Simulation summary

In2CuO4 in #130
functional: r²SCAN+D3(BJ)-ATM
remark: not the ground state
magnetic moment per atom: 0.14 Bohr magnetons per atom

La2Co4AsP3 in Amm2
functional: r2SCAN
magnetic moment per atom: 0.33 Bohr magnetons per atom

Mg2Mn3O8 in P63mc
functional: vdW-DF-cx
magnetic moment per atom: 0.69 Bohr magnetons per atom

VS2 in #160, -3.6% uniaxial deformation along [1-100]
functional: HSE06+D3(BJ)
magnetic moment per atom: 0.33 Bohr magnetons per atom